{"compound": "rhombohedral La3ScO6", "space_group": "#148", "method": "HSE06", "mean atomic volume [Å³ per atom]": 16.4}